DFT results

Compound & Space group & Case & Theory & Unit-cell edge length a [Å] & Cell length c [Å] & Average nearest-neighbor distance at the 10-coordinate dopant site [Å] & Change in cell volume per atom [%] \\
\hline
VBa$_3$O$_5$ & #140 & substitutional lanthanum on the barium site (La$_\text{Ba}$) (10-fold site), site fraction 1/12 & DFT (r2SCAN) & 7.229 & 11.89 & 2.924 & -1.039 \\